First-principles data

We ran DFT-LDA on perovskite SrHfO3 with 1 In for Hf and 1 Nb for Hf in 8 formula units (lowest arrangement found, stress-free, space group P-1, pseudocubic axes a ≤ b ≤ c) (remark: not checked against measurements) and found that its cell parameter a is 4.023 Å, its unit-cell dimension b is 4.032 Å, its lattice parameter c is 4.042 Å, its unit-cell volume per formula unit (V/Z) is 65.55 Å3, its mean angle subtended at a shared anion by adjacent octahedral cations is 155.6 degrees and its maximum deviation of the cell angles from 90° is 0.5 degrees.
We ran r2SCAN meta-GGA on a pair made of interstitial Li and substitutional B on the Ga site in gallium nitride (charge +1, Cs symmetry, local vibrational mode: the 6th highest of 9, in a phonon gap) (remark: its lab check passed, but had no case like this) and found that its ¹¹B→¹⁰B isotope shift of the harmonic frequency for the defect's B atom is 4.0 cm^-1 and its Δω$_{harm}$ (¹⁴N → ¹⁵N at an N site 1.79 Å from the defect B) is -3.8 cm^-1.
We ran r2SCAN meta-GGA on InAs (F-43m) (in compression along [110], other stresses relaxed) and found that its σ$_{true}$ (compression positive) at compressive strain ε = 12% is 11.7 GPa.
We ran r2SCAN+rVV10 on a gain peak (mostly the C-C stretch of C bonded to three C and Ru) in the infrared difference spectrum (after less before, reacting groups only, field normal to the surface, 20 cm-1 line width) of the step Ru(dmbd)(CO)3 → Ru(dmbd)(CO)2* + CO* (dmbd = 2,3-dimethylbutadiene) on bare (110)-oriented Mo (A$_{cell}$ = 1.1 nm²) (remark: not checked against measurements; the product may have lower forms) and found that its increase in I$_{IR}$ per cell, reported as one line of the same peak amplitude is 5.9 km/mol.
When an O atom (neighbours Ga at 1.85 Å (which has 5 O), Ga at 1.87 Å (4 O), In at 2.27 Å (6 O)) in amorphous 1:4:1 indium-gallium-zinc oxide (quenched sample no. 3, free of defects, convolved with a 1 eV broadening function, energies calibrated on the observed peak of ZnO) is calculated with LAK with a full core hole on r2SCAN geometries (remark: not checked against measurements; a learned potential made the glass), the O K-edge absorption cross section at the 1st of 3 peaks is 0.98 Mb, the cross section at the 2nd of 3 maxima in the O K-edge NEXAFS is 0.65 Mb and the O K-edge NEXAFS cross section at the 3rd of 3 maxima is 0.41 Mb.
When the gas-phase dissociative electron attachment e⁻ + SiCl3(StBu) → SiCl2(StBu)⁻ + Cl is calculated with CCSD(T)//ωB97X-D3(BJ) (remark: not checked against measurements), the thermodynamic energy threshold E$_{thr}$ at 0 K is 2.01 eV.
When the reaction Si-O + H2 → Si-H + H-O of one molecule with one Si-O bond in normal-density amorphous SiO$_2$ generated by bond switching (attack at the Si of one SiO4 unit, 1.6 Å bond taken as typical, leaving O shared by 2 Si with a bridging angle of 147°) is calculated with transition-state theory on r2SCAN+rVV10 (remark: not checked against measurements; the glass is a bond-switching model; may be several orders of magnitude too high; no tunnelling or back reaction), the log10 of the rate constant in s⁻¹ from the pre-reaction complex at 25 °C is -42.5 and the log₁₀ of the pseudo-first-order rate constant per bond in s⁻¹, in equilibrium with gas at 1 bar and 25 °C is -43.7.
When a pair made of an O vacancy and substitutional Sb on the Sn site in rutile tin dioxide (P4$_2$/mnm) (lowest-energy configuration for each charge state) is calculated with HSE06 hybrid DFT (remark: the pair may not be bound; its two charges lie on unlike sites or axes; not checked against measurements), the (+3/+1) charge transition level above the VBM at -1.5% hydrostatic volume change is 1.632 eV, the (+3/+1) charge transition level above the VBM at +1.5% hydrostatic volume change is 1.631 eV, the (+3/+1) charge transition level above the VBM at -2% biaxial strain in the (001) plane is 1.692 eV, the (+3/+1) charge transition level above the VBM at +2% biaxial strain in the (001) plane is 1.584 eV, the ε(+3/+1) − E$_{VBM}$ under [100] uniaxial stress at -1% strain is 1.642 eV and the ε(+3/+1) − E$_{VBM}$ under [100] uniaxial stress at +1% strain is 1.629 eV.
We ran HSE06 on r2SCAN geometries on an O atom (bonded to 2 In, 1 Ga and 1 Zn; 3.61 Å from the defect) at interstitial H (charge -1; as a hydroxyl; nearest metals Zn at 2.3 Å, Zn at 2.4 Å, In at 2.4 Å, Zn at 2.5 Å and Ga at 3.3 Å) in amorphous 2:1:2 indium-gallium-zinc oxide (remark: such values missed their lab check; a learned potential made the glass; it may ionize in a larger cell; metals trap two of the electrons, and in HSE06 such forms are almost never as stable as charge +1) and found that its C_Q(¹⁷O) is 3.37 MHz.
When a surface Zr atom (bonded to 6 O; 1.3 Å below the adsorbate-free surface's top heavy atom) beside the adsorbed product of the step O-H* + (O)2Zr(NMe2)2* → (O)3Zr(NMe2)* + HNMe2 (earlier: Zr(NMe2)4 binds at O-H and loses NMe2 as HNMe2, then the grafted group loses NMe2 as HNMe2 to another O-H) on monoclinic ZrO$_2$($\bar{1}$11) hydroxylated to 4.5 bridged OH groups/nm² (surface coverage 0.75 nm⁻²) is calculated with PBEsol ΔSCF on r2SCAN+rVV10 geometries (remark: its lab check passed, but had no case like this; the product may have lower forms; less sure, as electrons probably drifted into a level that the hole pulls down; less sure for a transition metal in a compound), the Zr 3d5/2 binding energy shift relative to the substrate peak is 0.28 eV.
When an O atom (bonded to 2 In and 2 Zn; 3.74 Å from the defect) at an O vacancy (charge +2; the missing O was bonded to 1 In and 2 Ga; nearest metals Ga at 1.9 Å, In at 2.0 Å, Ga at 2.2 Å, In at 2.9 Å and Ga at 3.6 Å) in amorphous 2:3:1 indium-gallium-zinc oxide is calculated with LAK on r2SCAN geometries (remark: such values missed their lab check; a learned potential made the glass; includes a lasting rearrangement of the glass), the C_Q(¹⁷O) is -1.92 MHz.
When a C atom (in C2H5; bonded to 2 H and C, and to Si of the surface) of reacted GaEt3 (split into C4H10Ga (on Ge) and C2H5 (on Si)) on bare Si0.5Ge0.5(100), with buckled dimers (p(2×2)) (coverage 0.82 per nm²) is calculated with r2SCAN ΔSCF on r2SCAN+rVV10 geometries (remark: not checked against measurements; one random arrangement of the alloy; other products may be lower), the C 1s core-level shift vs. C bonded to 2 H, C and Ga in gas-phase GaEt3 is -0.63 eV, the initial-state contribution to the C 1s core-level shift relative to C bonded to 2 H, C and Ga in gas-phase GaEt3 is 1.06 eV and the final-state (screening) part of the C 1s shift (relative to C bonded to 2 H, C and Ga in gaseous GaEt3) is -1.69 eV.
When the reaction Hf-N + HCl → Hf-Cl + H-N of one molecule with one Hf-N bond in amorphous-phase Hf$_2$Si$_2$O$_5$N$_2$ (at one 2.55 Å bond picked as typical, with the attacked Hf bonded to 3 N and 3 O, and the leaving N to 2 Si and 2 Hf at angles of 94°, 97° and 132° to the bond, before the molecule comes) is calculated with r2SCAN+rVV10 (remark: a learned potential made the glass), the Bader atomic charge Q of the attacked hafnium centre is 2.49 e and the AIM charge on the departing nitrogen atom is -2.18 e.
When a regular Si atom (as a self-trapping site) near the interface of La-doped HfO2/SiO2 on Si(001) (in a-HfO$_2$, 0.6 Å from interface 2, the first SiO$_2$–HfO$_2$ interface, 4-fold O-coordinated site) is calculated with HISS (remark: one site in one model; shallow levels aren't counted), the stable charge state throughout the Si band gap is 0.00 e.
When an ordered monolayer of the alkyne C14H26 (R-C≡CH → RCC* + ½ H2, R = dodecyl) on bare Pt(111) (3.75 molecules per nm², 1 per cell) is calculated with r2SCAN+rVV10 on rev-vdW-DF2 geometries (remark: not checked against measurements), the average reaction energy per adsorbate (uncoated surface and gas as reference, negative = favourable) is -2.49 eV and the work function Φ of the uncoated substrate is 5.84 eV.
When AlGaSe$_2$Te in a single α-In$_2$Se$_3$-type layer with bottom-up stacking Se, Al, Te, Ga, Se (the polar form is the one with its fourfold metal below, in a form with sixfold metals and the middle anion off-centre, on its own relaxed lattice) is calculated with DFT-LDA (remark: not checked against measurements; rough, as the gap is nearly or fully closed; the gap closes away from the polar form, so it's sensitive to the k-mesh; the polar form is unstable), the relative energy (polar phase set to zero) is -259.66 meV per 5-atom cell.